DFT results

DFT (PBEsol) run on Sc4RuCu2Ga in R-3m finished: K_0 = 108 GPa
hybrid DFT (HSE06) run on (001) Mg3MoN3 surface in #63, 6.7 Å thick layer finished: density of states within about 0.2 eV of the Fermi energy = 0.152 states/eV per atom
HISS run on (100) NbNi2Al5 surface in #139, 9.8 Å thick layer (remark: doubtful: it includes the strain energy of another functional's geometry) finished: surface energy = 1.94 J/m^2
DFT (r2SCAN) run on C11b Cr2Al in I4/mmm, Zr substituting for Cr, 1 in 18 finished: ΔE_sub = 1.36 eV